First-principles data

With r²SCAN, we obtain for RuAl (No. 221) (pulled along [111] under a steady isostatic pressure of 8 GPa, otherwise free to deform, stress and strain zeroed after pressurization) (remark: not checked against measurements; run without spin, though a magnetic state lies lower at the highest stress; approximate; only a few wavevectors were tested) a true stress at the onset of the first instability (soft phonon mode) of 27.2 GPa and a tensile engineering strain at first instability of 13.9 %.
Calculations on an O atom (bonded to 2 In and 1 Ga; 2.39 Å from the defect) at an O vacancy (charge +2; the missing O was bonded to 1 In, 1 Ga and 1 Zn; nearest metals Ga at 2.0 Å, Zn at 2.1 Å, In at 2.3 Å, Ga at 2.6 Å and Ga at 3.3 Å) in amorphous InGaZnO4 with a low mass density of 5.53 g cm⁻³ with r²SCAN (remark: not checked against measurements; a learned potential made the glass; includes a lasting rearrangement of the glass; without the cell's charged background, about 0.2 eV higher per unit of positive charge; with the core hole its sign may differ) yield an initial-state contribution to the O 1s binding energy shift from the average over O atoms in the defect-free film of 0.58 eV and an initial-state ΔBE(O 1s) vs. the same atom without the defect of 0.08 eV.